DFT results

Task: estimate the PBEsol result for MgCdSeTe [R3m].
Answer: B_0 43 GPa

Q: What does SevenNet-0 (machine-learned potential) give for gallium-site lithium (site 2 of 3) in gallium telluride Ga₇Te₁₀ [R32] (substitution level 1/14)?
A: The substitution energy E_sub is -0.6 eV.

Q: What does PBEsol give for an intermetallic NbAu₂Ag(11-20) slab [R3m] (slab thickness = 4.4 Å)?
A: The workfunction is 4.6 eV.

Task: estimate the OFR2 result for a neutral vacancy on the titanium sublattice (site 4 of 5) in Ti₅NbC₂N₄ [P3m1] (periodic cell with 48 atoms) (remark: doubtful: the cells may differ in a second way, such as a distortion that only some of them made, so their differences needn't come from the stated change).
Answer: mean density of states in a window of roughly ±0.4 eV centred on E_F 0.309 states/eV per atom